Simulation summary

PBE+rVV10L run on Cd1 Ge1 I6, nanosheet, biaxial strain ε∥ = +1.6% finished: calculated band-gap energy = 0.52 eV
PBE run on strontium titanium ruthenium oxide Sr2TiRuO6 (P4/mmm, #123), +3% (001) biaxial strain, out-of-plane dimension fixed finished: calculated band-gap energy = 0.00 eV
optB88-vdW run on Ge3 Pb1 Se4 (Pm, #6) finished: calculated band-gap energy = 0.80 eV
PBE run on Bi3TaO7 (P-1) finished: calculated band-gap energy = 2.51 eV
PBE run on Mg2 S1 Se5 Zn4 (P3m1, #156), +0.8% biaxial strain parallel to (0001) finished: calculated band-gap energy = 1.48 eV
HSE06@PBE run on lead calcium molybdenum oxide Pb2CaMoO6 (Fm-3m, #225) finished: calculated band-gap energy = 3.50 eV
r2SCAN+rVV10 run on lithium metatantalate (Cmcm, #63) finished: calculated band-gap energy = 4.13 eV [experiment: LiTaO3 (R3c): band gap 4.7 eV]
PBE run on copper cadmium zinc oxide CuCd2ZnO4 (P3m1, #156) finished: calculated band-gap energy = 0.00 eV
r2SCAN run on ordered Hf0.25Zr0.5Ti0.25N (Pmm2, #25), +3% (001) biaxial strain, out-of-plane dimension fixed finished: calculated band-gap energy = 0.00 eV
revTPSS run on intermetallic Pd5In3 (Pbam, #55), +1% biaxial strain parallel to (010) finished: calculated band-gap energy = 0.00 eV
r2SCAN run on alpha-quartz silicon(IV) oxide (P3_221, #154) finished: calculated band-gap energy = 6.39 eV [experiment: band gap 9.0 eV (quartz, approximate)]
vdW-DF-cx run on Ga3 N1 P2 (Cmc2_1, #36), ε_[001] = +0.8%, uniaxial finished: calculated band-gap energy = 1.39 eV